DFT results

When gaseous WF3Cl (name: chlorotrifluorotungsten) is calculated with CCSD(T)//ωB97X-D3(BJ) (remark: not checked against measurements), the first VDE of the corresponding monoanion is 2.76 eV.
When Hf_Au at the (111) intrinsic stacking fault in gold (Au) [Fm-3m] is calculated with RPBE on rescaled r²SCAN geometries (VASP) (remark: not checked against measurements), the E_seg at the site nearest the fault plane, negative for binding is 0.028 eV and the ΔE_seg (most favorable site near the fault, negative = segregation favored) is -0.001 eV.
When the gas-phase protolysis Ir(acac)(CO)2 + HCOOH → Ir(HCOO)(CO)2 + Hacac (Hacac: acetylacetone (enol), acac: acetylacetonate) is calculated with PBE0-D3(BJ)//ωB97X-D3(BJ) (remark: the same calculation in ωB97M-V missed its lab check on transition metals' reaction enthalpies), the ΔH of reaction at 298 K is 50.5 kJ mol⁻¹.
When the jump of one host Al atom into a neighboring Al vacancy in Al4Ca [I4/mmm] (2.55 Å jump with fractional vector 0, 0, 0.23, from the 4e Al site to an equivalent one) is calculated with RPBE (remark: not checked against measurements), the activation barrier for the jump is 0.20 eV.
We ran HSE06-D3//r²SCAN+rVV10 on XeF2 on (2×1) Si0.5Ge0.5(100) with the dimer dangling bonds saturated by chlorine, one Cl per dimer atom (coverage 0.82 per nm², reacted: split into Xe (unbound), F (on Ge and Si) and F (on Si), 2 Xe-F bonds opened) (remark: not checked against measurements; one random arrangement of the alloy; other products may be lower) and found that its adsorption energy of the reacted state relative to the gas-phase molecule (negative if exothermic) is -5.06 eV.
When H2(ads) on Rh(111) with an initial EtCp coverage of 2.5 per nm² (1.57 nm² of surface per periodic cell) is calculated with rev-vdW-DF2 (remark: this method missed its lab check on clean surfaces; an adsorbed state may be short-lived; it may split as it lands; the clean surface's cell may differ in width; it binds differently on the clean surface), the ΔΔE_ads vs. clean surface (positive = weaker binding) is 0.42 eV.
We ran ωB97M-V//ωB97X-D3(BJ) on the gas-phase dissociation BFBr2⁻ → BBr2 + F⁻ (remark: not checked against measurements) and found that its dissociation energy at 0 K is 4.18 eV.
We ran r2SCAN on an In atom (neighbours O at 2.02, 2.07, 2.09, 2.23 and 2.37 Å; nearest metal Ga at 3.28 Å; 2.66 Å from the defect) at interstitial H (charge +1; as a hydroxyl; nearest metals Ga at 2.4 Å, In at 2.6 Å, In at 2.7 Å, In at 3.0 Å and Ga at 3.3 Å) in amorphous mixed oxide of indium, gallium and zinc in the atomic proportions 2:2:1 (remark: such values missed their lab check, which had only other elements; a learned potential made the glass; includes a lasting rearrangement of the glass) and found that its quadrupole coupling constant C_Q of ¹¹⁵In is -305 MHz and its η (EFG) is 0.87.
We ran B2GP-PLYP-D3(BJ)//ωB97X-D3(BJ) on gaseous CH2FCH2F (name: 1,2-difluoroethane) (remark: not checked against measurements; an electronic state is unsure; the ion is at best metastable) and found that its VDE (fragmented anion, loosely held together) is 4.20 eV.
When H2 adsorbed on O-Ru(PhEt)(Et-chd·H)* on a-TiO2 (4.1 OH per nm²), formed by reaction of Ru(PhEt)(Et-chd) with O-H* (1.46 nm² surface unit cell, gas-phase pressure of 10 Pa) is calculated with transition-state theory on optB88-vdW//r²SCAN+rVV10 (remark: not checked against measurements; one patch of a glass that a learned potential made; the precursor's own reaction is doubtful), the log10 of the equilibrium site occupancy (fraction of sites) by the intact molecule at 250 °C, neglecting reactions is -7.0.
We ran PBEsol on polar orthorhombic (Pca21) ZrO2 with Sc on 6.25% of the cation sites and compensating vacancies on 1.56% of the O sites (one Zr30Sc2O63 quasi-random supercell as a single-domain (001) film, equibiaxial strain of -2%, Voigt axes set with 1 on the long axis and 3 on the polarization vector counted from the fluorite structure) (remark: not checked against measurements) and found that its elastic tensor component C44 is 77 GPa, its elastic tensor component C55 is 87 GPa and its elastic tensor component C66 is 125 GPa.
We ran ωB97X-D3(BJ) on gaseous FeOCl2 (name: dichlorooxoiron) and found that its ω_harm (mode 1 of 6, numbered by increasing wavenumber) is 104 cm⁻¹, its ω_harm (mode 2 of 6, numbered by increasing wavenumber) is 124 cm⁻¹, its ω_harm (mode 3 of 6, numbered by increasing wavenumber) is 142 cm⁻¹, its ω_harm (mode 4 of 6, numbered by increasing wavenumber) is 387 cm⁻¹, its ω_harm (mode 5 of 6, numbered by increasing wavenumber) is 516 cm⁻¹ and its ω_harm (mode 6 of 6, numbered by increasing wavenumber) is 994 cm⁻¹.
We ran ωB97X-D3(BJ) on gaseous Ga(tBu)2 (name: bis(tert-butyl)gallium) and found that its Hirshfeld charge on Ga is 0.29 e, its Hirshfeld charge on each tert-butyl ligand is -0.14 e, its Hirshfeld ρs(Ga) is 0.67 and its Hirshfeld spin population on each tert-butyl ligand is 0.16.
We ran r²SCAN+rVV10 + harmonic transition-state theory on rescaled r²SCAN geometries and vibrations on N_i migration in platinum dialuminide (PtAl2) [Fm-3m] (P_N2 = 1 bar, hypothetical dilute solution with compound formation suppressed) (remark: not checked against measurements; a lower, broken-up form of the interstitial isn't counted) and found that its base-10 logarithm of the permeability in atoms per meter per second at 100 °C is -3.8, its base-10 logarithm of the permeability in atoms per meter per second at 400 °C is 6.1 and its base-10 logarithm of the permeability in atoms per meter per second at 800 °C is 10.7.
We ran BEEF-vdW on rescaled rev-vdW-DF2 geometries on F at a subsurface interstitial site of Si-terminated Mo3Si(110) (areal fluorine concentration 1.5 nm⁻², lowest-energy configuration with the atom 2.15–4.3 Å below the surface) (remark: the same calculation in rev-vdW-DF2 missed its lab check on pure metals) and found that its ΔE_abs(F) vs. HF(g) − ½ H2(g) (< 0 exothermic) is 4.35 eV and its ΔE relative to on-surface F is 5.51 eV.
When a C atom (bonded to 3 H and C; one of 6 alike) of gaseous tris(acetylacetonato)indium (In(acac)3) (isolated molecule) is calculated with RPBE ΔSCF on r²SCAN+rVV10 geometries (remark: its lab check passed, but lacked some of these elements), the C 1s core ionization energy (vacuum-level reference, calibrated using one measured peak) is 290.37 eV and the C 1s chemical shift referenced to the carbon atom bonded to 4 H in the free CH4 molecule is -0.47 eV.
When molybdenum diffusing by the vacancy mechanism in ditantalum carbide (Ta2C) [P-3m1] (at a Ta lattice site with a paired Ta vacancy, rich limits bounded by the pure elements or by spontaneously forming vacancies, no competing compounds included) is calculated with r2SCAN (remark: this method missed its lab check; diffusion in real samples may be far faster), the Ta-rich activation energy for diffusion via equilibrium vacancies is 8.53 eV and the C-rich activation energy for diffusion via equilibrium vacancies is 7.43 eV.
When interstitial B in NiSi [Pnma] (under 1 bar each of B2H6 and H2, if no compound forms) is calculated with RPBE on rescaled r²SCAN geometries (remark: not checked against measurements), the log₁₀ solubility of B (B/host atomic ratio) at 100 °C is -21.2, the log₁₀ solubility of B (B/host atomic ratio) at 400 °C is -9.5 and the log₁₀ solubility of B (B/host atomic ratio) at 800 °C is -4.0.
We ran HSE06 on r²SCAN+rVV10 geometries on polar orthorhombic (Pca21) Hf0.5Zr0.5O2 with Gd on 6.25% of the cation sites and compensating vacancies on 1.56% of the O sites ((111) film at +1% biaxial strain, one quasi-random Hf15Zr15Gd2O63 cell, uniform polarization reversal through the tetragonal structure) (remark: not checked against measurements; the tetragonal structure is distorted) and found that its ferroelectric switching barrier is 45.6 meV per formula unit.
We ran RPBE//rev-vdW-DF2 on CHC on Ir(111) (1.03 nm² of surface per periodic cell) (remark: the surface itself rearranges) and found that its adsorbate formation energy averaged over the layer, 4.8 nm⁻², with chemical potentials set by CH4(g) and H2(g) is 3.45 eV, its adsorbate formation energy averaged over the layer, 5.8 nm⁻², with chemical potentials set by CH4(g) and H2(g) is 3.56 eV, its adsorbate formation energy averaged over the layer, 6.8 nm⁻², with chemical potentials set by CH4(g) and H2(g) is 3.74 eV and its adsorbate formation energy averaged over the layer, 8.7 nm⁻², with chemical potentials set by CH4(g) and H2(g) is 4.07 eV.
When the Sb⁺ + Br + 2e⁻ channel of gas-phase SbBr electron ionization is calculated with ωB97M-V//ωB97X-D3(BJ) (remark: not checked against measurements; an atom's spin-orbit lowering may be too small), the minimum energy thermochemically required for the reaction at 0 K is 11.16 eV.
When the reaction O-H* + HfCl4 → O-HfCl3* + HCl (first ligand exchange) on hydroxylated monoclinic ZrO2(-111), with 2.3 terminal OH, 2.3 bridging OH and 2.3 H2O per nm² (calculated in a cell of 1.33 square nanometers) is calculated with rev-vdW-DF2//r²SCAN+rVV10 (remark: not checked against measurements), the final-state energy with the by-product desorbed, referenced to the isolated reactants is -1.59 eV, the reaction energy from isolated reactants to adsorbed products (before desorption) is -1.90 eV and the volatile by-product desorption energy is 0.31 eV.
We ran PBEsol on Al solute substituting for Mo at the screw dislocation with Burgers vector 1/2⟨111⟩ in molybdenum (Mo) [Im-3m] (b = 1/2⟨111⟩, line direction ⟨111⟩, defect spacing of 8.1 Å along the line) and found that its Al nearest-neighbour distance in bulk is 2.74 Å and its Lowdin charge of Al, bulk is -0.62 e.
When a Zn atom (bonded to 4 O at 1.90 to 2.04 Å) in amorphous mixed oxide of indium, gallium and zinc in the atomic proportions 2:1:3 (defect-free, melt-quenched sample 2) is calculated with HSE06 on r²SCAN geometries (remark: such values missed their lab check; a learned potential made the glass), the ⁶⁷Zn C_Q is -19.0 MHz.